Simulation summary

Q: What does SCAN give for a (001) slab of NbWSi4 (about 12 Å thick, with As for the outermost Si)?
A: The density of states within about 0.2 eV of the Fermi level is 0.425 states/eV per atom.

Measurements on bulk C (phase not stated) find a band gap of 5.5 eV (indirect).
Task: estimate the GLLB-SC result for the (0001) surface of lonsdaleite (C) (P63/mmc) (8.3 Å film, hydrogen-capped).
Answer: computed band gap 5.77 eV

Q: What does GFN1-xTB (tight binding) give for SnCSi6 (R3m)?
A: The volume is 19.8 Å³/atom.

Q: What does DFT (PBE) give for S substituting for As (next to 4 In) in In3Ga3P4As2 (P3m1) (1 in 6) (remark: doubtful)?
A: The net spin moment of the cell is 0.230 μB and the largest spin moment on one atom is 0.026 μB.